First-principles data

reaction RuO(chd)* → Ru(chd)* + O* on Ru(0001), chd: 1,3-cyclohexadiene / harmonic transition-state theory on RPBE//rev-vdW-DF2 (remark: the barrier may be far too high, as the path may not begin at the reactant's lowest pose) / log10 of the forward rate constant in s⁻¹ (200 °C) 13.0 / log10 of the forward rate constant in s⁻¹ (300 °C) 13.1 / log10 of the forward rate constant in s⁻¹ (400 °C) 13.1 / log10 of the backward rate constant in s⁻¹ (300 °C, per site at unit coverages) 6.9